Computed values

[r²SCAN] Bi impurity at a Σ19 [1-10](331) symmetric tilt GB in fcc Cu, lowest-energy site, one solute atom per 1.11 nm²: solute-to-nearest-Cu distance for the Bi solute = 2.51 Å, Bader charge on the Bi solute atom = 0.22 e, bismuth solute atomic volume from Voronoi analysis = 15.3 Å^3